Simulation summary

Task: estimate the HSE06 at r²SCAN's lattice result for the La-H pair (La_Zr–Hᵢ) in monoclinic zirconia (P2₁/c, monoclinic) (charge state -2, C1 symmetry).
Answer: ⟨d(H–Zr)⟩ (defect H, 2 neighbors, 72-site cell, 1 k-point) 2.099 angstrom